Formula & Symmetry & System & Method & Remark & Result \\
\hline
GeSb$_2$SeTe$_3$ & R3m, #160 & - & DFT-LDA & - & calculated minimum direct band gap 0.275 eV \\
Li5TaO5 & C2/m & Hf substituting for Ta, 1 in 6 & DFT (PBEsol) & - & total spin magnetic moment of the cell 0.999 Bohr magnetons; largest single-site spin moment (m$_{max}$) 0.136 Bohr magnetons \\
NiPd$_2$Co & Pmm2, #25 & - & r2SCAN meta-GGA & - & DOS near E$_F$ (about ±0.2 eV) 0.784 states/eV per atom; mean magnitude of the group velocity on the Fermi surface 3.763 10⁵ m/s; spin polarization ratio near the Fermi energy -70.37 %; largest single-site spin moment (m$_{max}$) 2.192 Bohr magnetons \\
Fe$_6$SSe$_5$ & Pm, #6 & freestanding sheet, 1-layer slab & rev-vdW-DF2 & doubtful & DOS near E$_F$ (about ±0.2 eV) 0.673 states/eV per atom \\
SnSSe & C2/m, #12 & freestanding sheet, N = 2 layers & PBE0@PBE & - & EA 4.79 eV \\
CSi$_3$ & Pm, #6 & As substitutional on Si (AsSi) (site 9 of 9), 1 out of 18 & DFT-LDA & - & DOS near E$_F$ (about ±0.4 eV) 0.166 states/eV per atom \\
ordered Cd$_{0.5}$Zn$_{0.5}$S & - & (11-20) slab, thickness t ≈ 8 Å (ordered-cell indices), O substitution at the outermost S sites & DFT (PBEsol) & - & calculated energy band gap 1.78 eV \\
CrO$_3$ & Ama2, #40 & Cl substitutional on O (ClO) (site 2 of 3), 1 out of 24 & PBE+D3(BJ) & - & substitutional energy 0.73 eV \\